| compound | space group | case | theory | remark | result |
|---|---|---|---|---|---|
| α-cristobalite SiO2(101) with 4.9 single silanols per nm², after adding 2.5 HF per nm² | - | one impact of a neutral 25 eV Ar atom, incident along the normal, on a line that passes 1.30 Å from O 1.1 Å below the top and 0.26 Å from Si 2.1 Å below the top, slab at 0 K, depths below the host's highest atom, negative above it | r2SCAN molecular dynamics | one trajectory, not a mean | kinetic energy of the projectile (at 38.7 fs) 11.25 eV; kinetic energy of the projectile (at 44.7 fs) 3.45 eV; kinetic energy of the projectile (at 80.7 fs) 1.51 eV; kinetic energy of the projectile (at 101.7 fs) 1.92 eV; kinetic energy of the projectile (at 121.2 fs) 2.08 eV; kinetic energy of the projectile (at 160.2 fs) 2.16 eV |
| 4H polytype of SiC (P6₃mc) in which beryllium occupies 1.56% of the carbon sites (7.6×10²⁰ dopants per cm³) | - | periodic array of neutral dopants, site beside 4 Si (quasi-cubic), at the undoped r2SCAN lattice, site symmetry 3m, no spin-orbit coupling | TASK on r2SCAN geometries | not checked against measurements; another form is close in energy, and other methods may prefer it; the valence band edge is ill-defined | calculated mean energy of the second-lowest minority-spin impurity band in the gap (above the valence band edge) 1.66 eV; calculated bottom of the second-lowest minority-spin impurity band in the gap (above the valence band edge) 1.42 eV; calculated top of the second-lowest minority-spin impurity band in the gap (above the valence band edge) 1.86 eV; filling of the second-lowest minority-spin impurity band in the gap 0.0 %; share on Be of the second-lowest minority-spin impurity band in the gap 24 %; share on Be's neighbors of the second-lowest minority-spin impurity band in the gap 33 % |
| gas-phase dissociative ionization e⁻ + AlMe2(CH2Ph) → AlMe2 + CH2Ph⁺ + 2 e⁻ | - | - | CCSD(T)//ωB97X-D3(BJ) | not checked against measurements | thermochemical threshold energy at 0 K 10.30 eV |
| Zr-site Ge in amorphous Ru50Zr50 | - | mean over sites | RPBE on r2SCAN geometries | not checked against measurements; a learned potential made the glass; only 1 site gave a value; sites were chosen for an easy hop of the host's atom | binding energy to a neighbouring Zr vacancy (positive if they attract) 0.13 eV; barrier to hop into a neighbouring Zr vacancy 0.21 eV |
| α-GaN | - | boron–iron defect pair (B_Ga–Fe_Ga), charge 0, C1 symmetry, local vibrational mode: the 2nd highest of 7 | r2SCAN | may lie within the host's longitudinal optical band | isotope shift of the harmonic wavenumber (¹⁰B in place of ¹¹B at the defect's B) 14.2 cm-1 |
| reaction CH3* → CH2* + H* on Si-terminated NiSi2(111) precovered with 3.5 CH3 per nm² | - | 1.15 nm² cell | r2SCAN+rVV10//rev-vdW-DF2 | the same calculation in rev-vdW-DF2 missed its lab check on clean surfaces' barriers | activation barrier from the adsorbed reactant 1.67 eV; reverse activation barrier from the separately adsorbed products 0.80 eV; energy of the transition state less that on the clean surface, both relative to the gas -0.08 eV |
| C | Fd-3m | substitutional molybdenum atom (Mo_C), charge +1, spin 1/2, about C2v symmetry | HSE06 | - | net spin on all the C atoms 0.24 electrons; net spin on all the Mo atoms 0.76 electrons |
| w-AlN | - | tungsten at the aluminum position (W_Al), charge 0, spin 3/2, about Cs symmetry, nucleus: Al with 4 N at 1.87 to 1.90 Å, 3.1 Å from the atom with the most spin, mean of 2 alike | r2SCAN on HSE06 geometries | the ground state is unsure; the isotropic part lacks core polarization | isotropic ²⁷Al hyperfine coupling a 9.26 MHz; axial ²⁷Al hyperfine coupling b (A∥ = a + 2b) 0.76 MHz |
| amorphous In-Zn oxide (In:Zn = 1:2) | - | O atom (neighbours Zn at 1.96 Å (which has 4 O), In at 2.15 Å (5 O), In at 2.15 Å (4 O), Zn at 2.21 Å (5 O); 2.2 Å from the defect) at an O vacancy (charge +2; the missing O was bonded to 1 In and 3 Zn; nearest metals Zn at 2.0 Å, Zn at 2.1 Å, Zn at 2.5 Å, In at 2.8 Å and In at 2.9 Å) | LAK on r2SCAN geometries | such values missed their lab check; a learned potential made the glass; includes a lasting rearrangement of the glass | quadrupole coupling C_Q of ¹⁷O 3.04 MHz; field-gradient asymmetry η 0.54 |
| reactant complex of the gas-phase ligand exchange Nb((CH3)3CN)(N(CH3)2)3 + AlH(CH3)2 → NbH((CH3)3CN)(N(CH3)2)2 + Al(N(CH3)2)(CH3)2 | - | singlet | PW6B95-D3(BJ)//ωB97X-D3(BJ) | not checked against measurements | enthalpy at 298 K relative to the separated reactants -147.5 kJ/mol |
| amorphous In-Ga-Zn oxide (In:Ga:Zn = 3:1:1) | - | In atom (neighbours O at 2.07, 2.08, 2.09 and 2.33 Å; nearest metal Ga at 2.94 Å; 2.96 Å from the defect) at an O vacancy holding one H (charge 0; as H on metal; the missing O was bonded to 1 In and 3 Zn; nearest metals Zn at 2.0 Å, Zn at 2.0 Å, In at 2.2 Å, Zn at 2.8 Å and In at 3.0 Å) | HSE06 on r2SCAN geometries | a learned potential made the glass; it may ionize in a larger cell; this form is never the stable one in HSE06 | net s spin on the atom (in its PAW sphere) 0.080 electrons; net p spin on the atom (in its PAW sphere) 0.036 electrons; net d spin on the atom (in its PAW sphere) 0.007 electrons |
| clean Si(111)-(2×2) adatom–rest-atom surface | - | reacted HBr (split into Br (on Si) and H (on Si)), coverage 0.65 per nm² | r2SCAN on r2SCAN+rVV10 geometries | the real surface's full reconstruction is left out; other products may be lower | shift of the vacuum level by the adsorbate (relative to the adsorbate-free surface) 0.13 eV |
| Ru(0001)-(2×2)-O (hcp hollow, 1/4 ML) | - | band of the rock of CH3 bonded to In (4 modes per cell) at the reacting site after the step InMe3 → InMe2* + Me*, 1.0 nm² cell | rev-vdW-DF2 | not checked against measurements; the product may have lower forms | infrared intensity (per cell, field normal to the surface) 28 km/mol |
| O vacancy near the nitrided SiO2/4H-SiC interface (polar faces) | - | 2.0 Å into the amorphous SiO2 from interface 1, the Si face, (0001), of 4H-SiC against nitrided SiO2, at a site bonded to 2 Si | HISS | one site in one model; the carrier is trapped on other atoms nearby; its rebonding leaves an atom further out short of a bond; the same calculation in HSE06 missed its lab check | effective correlation energy U (charge +1) 1.05 eV |
| gaseous Fe(CO)4(N2) | - | name: tetracarbonyl(dinitrogen)iron | ωB97M-V//ωB97X-D3(BJ) | - | Fe 3d share of the orbital emptied by vertical ionization 61 %; C 2p share of the orbital emptied by vertical ionization 17 %; O 2p share of the orbital emptied by vertical ionization 13 %; root-mean-square radius of the orbital emptied by vertical ionization 1.5 Å |
| a-InZnO (In:Zn = 5:1) | - | O atom (bonded to 3 In and 1 Zn at 1.99 to 2.22 Å), defect-free, quenched sample 5 | r2SCAN with semicore states | such values missed their lab check; a learned potential made the glass | quadrupole coupling C_Q of ¹⁷O -1.16 MHz |
| short-circuited metal-ferroelectric-metal capacitor of P4mm KNbO3(001) with NbO2-terminated SrNbO3(001) as the metal | - | 17 cation planes thick, ending in KO, cubic perovskite SrNbO3 strained to fit the film, started as one domain, polarity named as it started, at the interface that the polarization points away from | r2SCAN+rVV10 | not checked against measurements; the film split into two opposed domains, so its polarization and field are only means | distance from the film's outermost cations to the electrode's first plane 2.20 Å; buckling of the electrode's first plane 0.25 Å; Bader charge of the nearer half of the electrode 2.54 e/nm²; mean Bader charge of the film's outermost O -1.20 e; greatest height of the film's O beyond its outermost cations 0.19 Å |
| Ge vacancy near the SiO2/strained Si0.75Ge0.25(001) interface (in-plane lattice parameter of Si) | - | 4.7 Å into the Si0.75Ge0.25 from interface 2, at a site bonded to 1 Ge + 3 Si | HISS | one site in one model; shallow levels aren't counted; a nearby site is lower; a lower state of another sort isn't counted; the defect moves or rebonds away from this site | stable charge with the Fermi level at the VBM of Si0.75Ge0.25 1 e; stable charge with the Fermi level at the CBM of Si0.75Ge0.25 -2 e |
| As2Se3 | C2/m | interstitial gold (Au_i) | HSE06 | a lower state may be missing; spin-orbit coupling matters here, and is left out; less sure for a partly filled d or f shell; this method missed its lab check | transition level above valence band (+1/-1) 0.68 eV; transition level below conduction band (+1/-1) 0.34 eV |
| shorted capacitor of polar (Pca21) Hf0.5Zr0.5O2 (001) on Ti-ended TiN(111) and under Ir(111) | - | 8 cation planes thick, ordered alloy, rock-salt TiN and fcc Ir strained to fit the film, abrupt single-domain model, polarization counted from cubic fluorite, at the bottom electrode | LDA on r2SCAN+rVV10 geometries | the same calculation in r2SCAN+rVV10 missed its lab check; the top electrode is strained by up to 6.9%; includes any change in the interface's bonding | change in the electron barrier on polarization switching (pointing away from the electrode minus toward it) 0.58 eV |
| amorphous-phase Ga2O3 | - | Ga atom (bonded to 4 O; 3.28 Å from the defect) at interstitial H (charge -1; as H on metal; nearest metals Ga at 1.6 Å, Ga at 1.8 Å, Ga at 2.8 Å, Ga at 2.9 Å and Ga at 3.0 Å) | r2SCAN | not checked against measurements; a learned potential made the glass; usually not the lowest form at this charge; without the cell's charged background, about 0.2 eV higher per unit of positive charge; with the core hole its sign may differ | initial-state Ga 1s binding-energy shift (relative to its element's mean in the defect-free film) 0.11 eV; initial-state Ga 1s binding-energy shift (relative to the same atom without the defect) -0.10 eV |
| rutile TiO2 | P42/mnm | Cu on Ti's site, net spin 3 μB at charge 0 and 2 μB at charge -1 | HSE06 | the same atoms are lower as another defect; depends on the cell's size; the host also self-traps holes; from an extrapolated curve; such barriers missed their lab check, and real ones can be far lower | classical capture barrier from the configuration-coordinate curves (hole capture at charge -1) 0.14 eV; Marcus capture barrier (hole capture at charge -1) 0.12 eV |
| fluorinated m-HfO2(001) with 7.6 bridging F/nm² | - | surface Hf atom (bonded to 4 O and 2 F, and to N of the adsorbate; 1.0 Å below the adsorbate-free surface's top heavy atom) beside intact adsorbed HNMe2, coverage 0.95 per nm² | PBEsol ΔSCF on r2SCAN+rVV10 geometries | its lab check passed, but had no case like this; one of several forms of this termination; the surface is metastable, as it has a lower form; its calibration, in a metal, may not carry over; less sure for a transition metal in a compound | core-level Hf 4f7/2 binding energy (from the vacuum level of the adsorbate-free surface, calibrated to one measured line) 22.14 eV |
| germanium (100)-(2×1) whose dimers each hold one SH and one hydrogen, with all SH on the same side of the row | - | etch step (*Ge)2(*GeH)Ge(SH) + H2O(g) → (*Ge)(*GeH)Ge(OH)(SH) + *GeH (H2O breaking the Ge-Ge back bond), at a site where one Ge atom starts bonded to S at 2.26, Ge at 2.45, Ge at 2.46, Ge at 2.50 Å, 1.28 nm² cell | transition-state theory on rev-vdW-DF2//r2SCAN+rVV10 | r2SCAN+rVV10 missed its lab check on barriers | log10 of the rate of crossing the barrier in s⁻¹ (from the gas at 1 Torr, per free site, 25 °C) -18.0; log10 of the rate of crossing the barrier in s⁻¹ (from the gas at 1 Torr, per free site, 250 °C) -9.5; log10 of the rate of crossing the barrier in s⁻¹ (from the gas at 1 Torr, per free site, 600 °C) -4.9; log10 of the rate constant of crossing the barrier in s⁻¹ (from the adsorbed state, 25 °C) -13.5; log10 of the rate constant of crossing the barrier in s⁻¹ (from the adsorbed state, 250 °C) -2.6; log10 of the rate constant of crossing the barrier in s⁻¹ (from the adsorbed state, 600 °C) 3.2 |
| aqueous conversion of [La(C6H5O7)(OH)(H2O)5]⁻ (dodecahedral, singlet, ligand bound by 2 carboxyl O, protonated at alcohol O) to [La(C6H5O7)(OH)(H2O)5]⁻ (square antiprismatic, singlet, ligand bound by 2 carboxyl O, protonated at alcohol O) | - | ligand, in any protonation state: citrate | ωB97M-V/SMD//B3LYP-D4 with 12 explicit outer waters and a learned potential's vibrations | not checked against measurements; unsure by about 10 kJ/mol | standard Gibbs energy change at 25 °C 3.0 kJ/mol |
| C2H6 adsorbed on Al/Cu-terminated η2-CuAl(001) (axes b < c < a) | - | - | detailed balance with unit sticking on r2SCAN+rVV10//rev-vdW-DF2 | the same calculation in rev-vdW-DF2 missed its lab check on binding energies | log10 of the desorption rate constant in s⁻¹ (200 °C) 11.5; log10 of the desorption rate constant in s⁻¹ (300 °C) 11.8; log10 of the desorption rate constant in s⁻¹ (400 °C) 12.0 |
| zinc blende InP | F-43m | carbon–cadmium defect pair (C_P–Cd_In), charge -1, spin 1/2, about C3v symmetry, nucleus: C with 3 In at 2.23 Å, part of the defect and with the most spin | HSE06 | - | isotropic ¹³C hyperfine coupling a 74.6 MHz; axial ¹³C hyperfine coupling b (A∥ = a + 2b) 52.7 MHz; net spin on the atom (in its Voronoi cell) 0.696 electrons; net s spin on the atom (in its PAW sphere) 0.022 electrons; net p spin on the atom (in its PAW sphere) 0.313 electrons |
| gaseous SiH(N(CH2)(CH3))(N(CH3)2)2 | - | - | ωB97M-V//ωB97X-D3(BJ) | - | ground-state spin multiplicity 2 |
| luzonite Ga0.75Al0.25As | - | platinum at the gallium position (Pt_Ga), an ordered alloy | r2SCAN with HSE06 band edges | may be too deep; such peaks were too low in GaN | emission peak if radiative (electron capture at charge 0) 0.70 eV |
| ordered Mg0.5Zn0.5O | Pmc21 | aluminum at the zinc position (Al_Zn), an ordered alloy, with the pure elements as reservoirs | r2SCAN with HSE06 band edges | not checked against measurements | formation energy with Fermi level in mid gap -4.49 eV; most stable charge with Fermi level in mid gap 1 e |
| amorphous InGaZnO4 (cooled at 3 K/ps) | - | metal atom (of those within 4 Å) whose 1s level changes most at interstitial H (charge +1) | LAK on r2SCAN geometries | such values missed their lab check, which had only other elements; a learned potential made the glass; some sites include a lasting rearrangement of the glass | size of the quadrupole coupling C_Q of ¹¹⁵In (mean over 18 sites where that is In) 252 MHz; size of the quadrupole coupling C_Q of ¹¹⁵In (lowest of 18 sites where that is In) 138 MHz; size of the quadrupole coupling C_Q of ¹¹⁵In (highest of 18 sites where that is In) 355 MHz; scatter (1σ) of the size of the quadrupole coupling C_Q of ¹¹⁵In (over 18 sites where that is In) 60 MHz; size of the quadrupole coupling C_Q of ¹¹⁵In (mean over the 9 sites where it's bonded to 5 O) 274 MHz; size of the quadrupole coupling C_Q of ¹¹⁵In (mean over the 9 sites where it's bonded to 6 O) 230 MHz |
| HF2⁻-induced cleavage of the Si-C bond of SiF3-C6H5 in water (cluster model of an as-deposited or plasma-treated low-k film) | - | 3 further explicit waters, etchant at 1 mol/L, associative path | ωB97M-V/C-PCM//B3LYP-D4 | this method missed its lab check; no saddle was found, so a constrained structure stands in for it | Gibbs energy of the first transition state relative to the separated reactants (Si-F forms, 25 °C) 38.8 kJ/mol |